BaSrGa (F$\bar{4}$3m, #216) | rSCAN | volume 42.6 Å³ per atom